DFT results

r2SCAN+rVV10 run on fluorinated m-ZrO2(-111), F areal density 18.0 × 10¹⁴ cm⁻², ligand transfer F* + AlCl(CH3)2 → CH3* + AlFCl(CH3), which hands CH3 to a top Zr atom (originally bonded to 5 F and 3 O; already with 2 CH3 in place of as many F), surface area of 1.33 nm² per cell (remark: the starting surface has a lower form; the surface is metastable, as it has a lower form) finished: interatomic C-Zr distance in the activated complex (bond made by the reaction) = 2.34 Å, interatomic Al-F distance in the activated complex (bond made by the reaction) = 1.75 Å, interatomic Al-C distance in the activated complex (bond cleaved by the reaction) = 2.76 Å, lower bound on the barrier's imaginary frequency along the reaction coordinate at the transition state = 144 cm^-1